{"formula": "ligand-exchange pathway from HfH2(CH3O)2 + SiH4 to HfH3(CH3O) + SiH3OCH3 in the gas phase", "xc": "ωB97M-V//ωB97X-D3(BJ)", "remark": "not checked against measurements; the saddle lies below the separated products", "ΔH‡(298 K) relative to separated reactants on the singlet surface [kJ/mol]": 57.0}
{"formula": "protonolysis reaction Rh(CH2CHCH2)(CO)2(g) + CH3CH2OH(g) → Rh(CH3CH2O)(CO)2(g) + CH3CHCH2(g)", "xc": "r²SCAN-D4//ωB97X-D3(BJ)", "remark": "the same calculation in ωB97M-V missed its lab check on activation energies; the saddle lies below the separated products", "ΔH‡(298 K) relative to separated reactants on the singlet surface [kJ/mol]": 25.0}
{"formula": "ligand-exchange pathway from HfF4 + SiH(CH3)3 to HfHF3 + SiF(CH3)3 in the gas phase", "xc": "PBE0-D3(BJ)//ωB97X-D3(BJ)", "remark": "not checked against measurements", "ΔH‡(298 K) relative to separated reactants on the singlet surface [kJ/mol]": 75.3}
{"formula": "the gas-phase protolysis WO2(OH)Cl + H2O → WO2(OH)2 + HCl", "xc": "CCSD(T)//ωB97X-D3(BJ)", "remark": "the same calculation in ωB97M-V missed its lab check on activation energies; its basis overbinds saddles with such heavy atoms, so the barrier is probably too low", "ΔH‡(298 K) relative to separated reactants on the singlet surface [kJ/mol]": 37.7}
{"formula": "ligand-exchange pathway from SiF4 + TiCl4 to SiClF3 + TiCl3F in the gas phase", "xc": "CCSD(T)//ωB97X-D3(BJ)", "remark": "not checked against measurements; its basis overbinds saddles with such heavy atoms, so the barrier is probably too low", "ΔH‡(298 K) relative to separated reactants on the singlet surface [kJ/mol]": 103.5}
{"formula": "protonolysis reaction TiCl4(g) + CH3SH(g) → Ti(CH3S)Cl3(g) + HCl(g)", "xc": "PW6B95-D3(BJ)//ωB97X-D3(BJ)", "remark": "the same calculation in ωB97M-V missed its lab check on activation energies", "ΔH‡(298 K) relative to separated reactants on the singlet surface [kJ/mol]": 68.7}
{"formula": "protonolysis reaction Al(CH3)ClF(g) + HF(g) → AlClF2(g) + CH4(g)", "xc": "CCSD(T)//ωB97X-D3(BJ)", "remark": "the same calculation in ωB97M-V missed its lab check on activation energies", "ΔH‡(298 K) relative to separated reactants on the singlet surface [kJ/mol]": -16.7}
{"formula": "the gas-phase oxidative addition PtCl2(CO)2 + Cl2 → PtCl4(CO)2", "xc": "ωB97M-V//ωB97X-D3(BJ)", "remark": "this method missed its lab check on activation energies; spin-contaminated", "ΔH‡(298 K) relative to separated reactants on the singlet surface [kJ/mol]": 210.0}
{"formula": "bimolecular gas-phase abstraction step GeH3 + MoCl4 → GeH3Cl + MoCl3", "xc": "PW6B95-D3(BJ)//ωB97X-D3(BJ)", "remark": "the same calculation in ωB97M-V missed its lab check on activation energies", "transition-state enthalpy relative to the free reactants at 298 K for the quartet pathway [kJ/mol]": -30.7}
{"formula": "gas-phase silyl group transfer between WBr5 and SiH2Cl2 producing W(SiHCl2)Br4 and HBr", "xc": "r²SCAN-D4//ωB97X-D3(BJ)", "remark": "not checked against measurements; strong spin-orbit coupling is left out", "activation enthalpy at 298 K relative to the separated reactants on the doublet surface [kJ/mol]": 105.8}
{"formula": "bimolecular gas-phase insertion step SiCl2 + Si(CH3)4 → CH3Si(CH3)2SiCl2CH3", "xc": "PBE0-D3(BJ)//ωB97X-D3(BJ)", "remark": "the same calculation in ωB97M-V missed its lab check on activation energies", "ΔH‡(298 K) relative to separated reactants on the singlet surface [kJ/mol]": 84.7}
{"formula": "ligand-exchange pathway from WCl6 + GeH4 to WHCl5 + GeH3Cl in the gas phase", "xc": "PW6B95-D3(BJ)//ωB97X-D3(BJ)", "remark": "not checked against measurements; part of the path wasn't followed, so the barrier may be higher", "ΔH‡(298 K) relative to separated reactants on the singlet surface [kJ/mol]": 94.6}
{"formula": "the gas-phase protolysis GeH3I + HI → GeH2I2 + H2", "xc": "PW6B95-D3(BJ)//ωB97X-D3(BJ)", "remark": "the same calculation in ωB97M-V missed its lab check on activation energies", "ΔH‡(298 K) relative to separated reactants on the singlet surface [kJ/mol]": 138.3}
{"formula": "ligand exchange between RhF6 and SiH3N(CH3)2 to give Rh(N(CH3)2)F5 and SiH3F in the gas phase", "xc": "PBE0-D3(BJ)//ωB97X-D3(BJ)", "remark": "not checked against measurements", "transition-state enthalpy relative to the free reactants at 298 K for the quartet pathway [kJ/mol]": -155.1}
{"formula": "the gas-phase protolysis Mo(N(CH3)2)4 + CH3CH(CH3)OH → Mo(CH3CH(CH3)O)(N(CH3)2)3 + HN(CH3)2", "xc": "ωB97M-V//ωB97X-D3(BJ)", "remark": "this method missed its lab check on activation energies", "ΔH‡(298 K) relative to separated reactants on the singlet surface [kJ/mol]": 7.1}
{"formula": "protonolysis reaction SiBr2F2(g) + HF(g) → SiBrF3(g) + HBr(g)", "xc": "PBE0-D3(BJ)//ωB97X-D3(BJ)", "remark": "the same calculation in ωB97M-V missed its lab check on activation energies", "ΔH‡(298 K) relative to separated reactants on the singlet surface [kJ/mol]": 98.3}
{"formula": "gas-phase abstraction Mo(PhEt)2 + CH3 → Mo(cyclo[C(CHCH3)CHCHCHCHCH])(PhEt) + CH4", "case": "PhEt: ethylbenzene", "xc": "PBE0-D3(BJ)//ωB97X-D3(BJ)", "remark": "the same calculation in ωB97M-V missed its lab check on activation energies", "activation enthalpy at 298 K relative to the separated reactants on the doublet surface [kJ/mol]": 27.3}
{"formula": "gas-phase abstraction Rh(MeCp)(chd) + CH3 → Rh(cyclo[CH2CHCHCHCHCH])(MeCp) + CH4", "case": "chd: 1,3-cyclohexadiene", "xc": "PW6B95-D3(BJ)//ωB97X-D3(BJ)", "remark": "the same calculation in ωB97M-V missed its lab check on activation energies", "activation enthalpy at 298 K relative to the separated reactants on the doublet surface [kJ/mol]": 19.4}
{"formula": "protonolysis reaction Mo(CH3O)2F4(g) + CH3OH(g) → Mo(CH3O)3F3(g) + HF(g)", "xc": "PW6B95-D3(BJ)//ωB97X-D3(BJ)", "remark": "the same calculation in ωB97M-V missed its lab check on activation energies", "ΔH‡(298 K) relative to separated reactants on the singlet surface [kJ/mol]": 40.0}
{"formula": "ligand-exchange pathway from RhCl3 + SiH2Cl2 to RhHCl2 + SiHCl3 in the gas phase", "xc": "PW6B95-D3(BJ)//ωB97X-D3(BJ)", "remark": "not checked against measurements; a ground state's spin is unsure", "ΔH‡(298 K) relative to separated reactants on the singlet surface [kJ/mol]": -69.6}
{"formula": "bimolecular gas-phase insertion step SiF2 + SiCl(CH3)3 → CH3Si(CH3)2SiClF2", "xc": "PBE0-D3(BJ)//ωB97X-D3(BJ)", "remark": "the same calculation in ωB97M-V missed its lab check on activation energies", "ΔH‡(298 K) relative to separated reactants on the singlet surface [kJ/mol]": 47.0}
{"formula": "ligand-exchange pathway from BBr3 + SiCl4 to BBr2Cl + SiBrCl3 in the gas phase", "xc": "r²SCAN-D4//ωB97X-D3(BJ)", "remark": "not checked against measurements", "ΔH‡(298 K) relative to separated reactants on the singlet surface [kJ/mol]": 133.1}
{"formula": "reaction of Co(tmeda)Cl2 with NH2 in the gas phase to form Co(CH3N(CH3)CH2CHN(CH3)CH3)Cl2 + NH3", "case": "tmeda: tetramethylethylenediamine", "xc": "r²SCAN-D4//ωB97X-D3(BJ)", "remark": "the same calculation in ωB97M-V missed its lab check on activation energies; spin-contaminated", "ΔH‡(298 K) relative to separated reactants on the triplet surface [kJ/mol]": -40.6}
{"formula": "gas-phase oxidative addition Ir(MeCp) + H2S → IrH(MeCp)(SH)", "xc": "r²SCAN-D4//ωB97X-D3(BJ)", "remark": "the same calculation in ωB97M-V missed its lab check on activation energies; strong spin-orbit coupling is left out", "ΔH‡(298 K) relative to separated reactants on the triplet surface [kJ/mol]": -152.8}